Computed values

| Crystal | Symmetry | System | Theory | Remark | ΔHf [eV atom⁻¹] |
|---|---|---|---|---|---|
| Ti₃Ge | Cmcm, No. 63 | - | HSE06 | - | -0.5 |
| Mg3HfTi2N6 | C2/m | - | HSE06 | - | -1.5 |
| Nb6SnWS16 | Pm | - | LDA | doubtful: it includes the strain energy of another functional's geometry | -1.1 |
| Al₃CuRu | I4mm, No. 107 | - | r2SCAN | - | -0.5 |
| RbMgBi | P4/nmm | - | LDA | doubtful: it includes the strain energy of another functional's geometry | -0.5 |
| Pd₄Pt | I4/m, No. 87 | - | HSE06 | doubtful: it includes the strain energy of another functional's geometry | 0.0 |
| Sn₈Pd₅Ni | P1, No. 1 | - | PBEsol | - | -0.5 |
| Ga2AlP3 | C2 | - | PBEsol | - | -0.5 |
| ordered In₄.₅Ga₀.₅Pb | Pmmm, No. 47 | - | r2SCAN | doubtful: it includes the strain energy of another functional's geometry | 0.0 |
| Ni₃Mo | P6₃/mmc, No. 194 | - | LDA | doubtful: it includes the strain energy of another functional's geometry | -0.1 |
| VHf₆As₂ | P6̄2m, No. 189 | - | WC | doubtful: it includes the strain energy of another functional's geometry | -0.5 |
| ReMoS₄ | C2/m, No. 12 | 2D sheet, 1-layer slab | rev-vdW-DF2 | - | -0.7 |
| Ca₄GeTe₄Se | I4, No. 79 | - | vdW-DF3-opt2 | doubtful: it includes the strain energy of another functional's geometry | -1.4 |
| GeSc₂Te₄ | I4̄, No. 82 | - | HSE06 | - | -0.8 |
| Hg2Zn5Te7 | Cm | - | PBEsol | - | -0.3 |
| Bi2SSeTe | Pm | - | PET-OMat-S+D3(BJ) (machine-learned potential) | - | -0.4 |
| CuSrO₆I | P312, No. 149 | - | SevenNet-l3i5 (machine-learned potential) | - | -1.1 |
| Au₂Ca₄Ge | R3̄m, No. 166 | - | HSE06 | doubtful: it includes the strain energy of another functional's geometry | -0.6 |
| SnAg₂BeTeS₃ | P1, No. 1 | - | BEEF-vdW | - | -0.4 |
| ordered In₀.₄Ga₀.₆P₀.₈As₀.₂ | Imm2, No. 44 | - | MS0 | doubtful: it includes the strain energy of another functional's geometry | -0.3 |
| Ru₃HfSc₂ | P4/mmm, No. 123 | - | rev-vdW-DF2 | doubtful: it includes the strain energy of another functional's geometry | -0.7 |
| LiO₂ | Pa3̄, No. 205 | - | PBEsol+D3(BJ) | doubtful: it includes the strain energy of another functional's geometry | -0.9 |
| MnCuSrGe₂ | I4̄m2, No. 119 | - | HSE06 | doubtful: it includes the strain energy of another functional's geometry | -0.4 |
| Ba5Ga2Bi5 | C2/m | - | PBEsol | - | -0.8 |
| TiTaMoRh | F-43m | - | PBEsol | - | -0.5 |
| Ta2Mo | C2/m | - | r2SCAN | - | -0.1 |
| pyrite-type PdN₂ | Pa3̄, No. 205 | - | PET-MAD-S 1.6 (machine-learned potential) | - | 0.4 |
| Sc₃As₂Se | Immm, No. 71 | - | rMS-RPBEl | doubtful: it includes the strain energy of another functional's geometry | -1.5 |
| Al₅CoRh₄ | P4/mmm, No. 123 | - | r2SCAN | - | -1.0 |
| HfNb2IrO8 | Cmmm | - | HSE06 | doubtful: it includes the strain energy of another functional's geometry | -2.5 |
| ZrSe₂I₂ | P1̄, No. 2 | - | rev-vdW-DF2 | - | -1.1 |
| Nb₅Ta₄Hf | P4/mmm, No. 123 | - | PBEsol | - | 0.0 |